HSE06 predicts that a neutral Ni-on-Cu antisite (site 2 of 2) in Sc4NiCu3 in P4/mmm (32-atom cell, from the pure elements) (remark: doubtful: it includes the strain energy of another functional's geometry) has a ΔEf of -0.48 eV.
HSE06 gives a neutral Sn-on-Te antisite (site 6 of 7) in Sn4Ge4SeTe7 in P1 (32-atom cell, from the pure elements) (remark: doubtful: it includes the strain energy of another functional's geometry) a ΔEf of 1.73 eV.
PBEsol predicts that a neutral P vacancy (site 1 of 2) in Rb2P3 in Fmmm (30-atom cell, P-rich) has a ΔEf of 1.22 eV.
AM05 predicts that a neutral silver-site vacancy (next to 9 Ag and 3 Au) in Au3Ag7Al in P3 (33-atom cell, from the pure elements) (remark: doubtful: it includes the strain energy of another functional's geometry) has a ΔEf of 1.15 eV.
PBEsol predicts that a neutral germanium-site vacancy (4-fold site) in Ba2Zn4InGe3 in P-4m2 (30-atom cell, from the pure elements) has a ΔEf of 1.13 eV.
HSE06 gives a neutral H interstitial in Ta2WMoP4 in P-6m2 (32-atom cell, from the pure elements) (remark: doubtful: it includes the strain energy of another functional's geometry) a ΔEf of 0.21 eV.
SCAN gives a neutral In vacancy in Cr6InSi in Pm-3 (32-atom cell, from the pure elements) (remark: doubtful: it includes the strain energy of another functional's geometry) a ΔEf of 2.52 eV.
MS-B86bl predicts that a neutral antimony-site vacancy (site 5 of 6) in Ga7AlAs2Sb6 in Pm (32-atom cell, from the pure elements) (remark: doubtful: it includes the strain energy of another functional's geometry) has a ΔEf of 2.47 eV.
PBEsol predicts that a neutral yttrium-site vacancy (next to 3 Sb and 3 Te) in Y8SnSb3Te4 in R-3m (32-atom cell, from the pure elements) has a ΔEf of 2.29 eV.
r2SCAN predicts that a neutral iron-site vacancy (site 1 of 4) in MnFe15 in Pm-3m (32-atom cell, Fe-rich) has a ΔEf of 1.55 eV.
r2SCAN predicts that a neutral hydrogen-site vacancy in H2NiSeO5 in C2/c (36-atom cell, from the pure elements) has a ΔEf of 2.58 eV.
r2SCAN+D3(BJ)-ATM gives a neutral titanium-site vacancy in TiTaPt2Al4 in Pmm2 (32-atom cell, from the pure elements) (remark: doubtful: it includes the strain energy of another functional's geometry) a ΔEf of 1.54 eV.
SevenNet-l3i5 (machine-learned potential) gives a neutral arsenic-site vacancy (site 6 of 6) in Al7PAs6 in R3m (42-atom cell, from the pure elements) a ΔEf of 3.54 eV.
PET-OMAD-S (machine-learned potential) predicts that a neutral indium antisite on the palladium site in HfPd2In in P4/mmm (32-atom cell, from the pure elements) has a ΔEf of 1.58 eV.
r2SCAN predicts that a neutral calcium-site vacancy (9-fold site) in Ca5Bi3O12 in P-62m (40-atom cell, from the pure elements) has a ΔEf of 6.21 eV.
SevenNet-0 (machine-learned potential) predicts that a neutral germanium-site vacancy in AgCuHgGeSe4 in I-4 (32-atom cell, from the pure elements) has a ΔEf of 1.98 eV.
PBEsol gives a neutral nickel antisite on the cobalt site in Ti2CoNi2Si4 in P3m1 (36-atom cell, from the pure elements) a ΔEf of -0.08 eV.
MACE-MPA-0+D3(BJ) (machine-learned potential) predicts that a neutral oxygen-site vacancy (site 3 of 4) in monoclinic lanthanum phosphate (24-atom cell, from the pure elements) has a ΔEf of 5.06 eV.
HSE06 gives a neutral selenium-site vacancy in CoPSe (cobalt phosphoselenide) in P213 (48-atom cell, from the pure elements) (remark: doubtful: it includes the strain energy of another functional's geometry) a ΔEf of 3.90 eV.
PET-OMat-S (machine-learned potential) predicts that the neutral hydrogen interstitial in Ag2SnSb in P21/m (32-atom cell, from the pure elements) has a ΔEf of 0.65 eV.
PBEsol gives a neutral platinum antisite on the barium site in Ba2CaPt7B2 in C2/m (36-atom cell, from the pure elements) a ΔEf of 3.10 eV.
PET-MAD-S 1.6 (machine-learned potential) gives a neutral mercury antisite on the tellurium site (site 3 of 4) in Hg2ZnSTe2 in Cm (36-atom cell, from the pure elements) a ΔEf of 1.39 eV.
PBEsol predicts that a neutral copper antisite on the aluminum site (next to 4 Al and 8 Cu) in Cu7GaAl4 in P-1 (24-atom cell, from the pure elements) (remark: doubtful) has a ΔEf of 0.03 eV.
r2SCAN+SOC gives the neutral copper interstitial in In4PAs2Sb in P1 (32-atom cell, from the pure elements) (remark: doubtful: it includes the strain energy of another functional's geometry) a ΔEf of 1.62 eV.
LDA gives a neutral calcium-site vacancy (11-fold site) in Ca4Ni3Bi8 in P-4m2 (30-atom cell, from the pure elements) (remark: doubtful: it includes the strain energy of another functional's geometry) a ΔEf of 2.97 eV.
r2SCAN predicts that a neutral platinum-site vacancy (5-fold site) in Y2Pt3AuGa4 in P-4m2 (30-atom cell, from the pure elements) has a ΔEf of 2.42 eV.
PET-OMat-S (machine-learned potential) predicts that a neutral C interstitial in La2CN3Cl in Cmmm (28-atom cell, from the pure elements) has a ΔEf of 2.16 eV.
MS-B86bl predicts that a neutral phosphorus-site vacancy in InGaAl2P4 in I-42m (40-atom cell, from the pure elements) (remark: doubtful: it includes the strain energy of another functional's geometry) has a ΔEf of 3.71 eV.
LDA predicts that a neutral native potassium interstitial in KCr5S8 in C2/m (28-atom cell, from the pure elements) (remark: not the ground state; doubtful: it includes the strain energy of another functional's geometry) has a ΔEf of -0.59 eV.
BLYP gives a neutral potassium-site vacancy (next to 4 F and 2 H) in K3H2F in I4/mmm (30-atom cell, from the pure elements) (remark: doubtful: it includes the strain energy of another functional's geometry) a ΔEf of 3.13 eV.
optPBE-vdW gives a neutral silicon-site vacancy in KEuSiS4 in P21/m (28-atom cell, from the pure elements) (remark: doubtful: it includes the strain energy of another functional's geometry) a ΔEf of 3.46 eV.
HSE06 gives a neutral rhodium-site vacancy (next to 1 Au and 6 La) in La6Rh2CoAu in R3 (30-atom cell, from the pure elements) (remark: doubtful: it includes the strain energy of another functional's geometry) a ΔEf of 1.85 eV.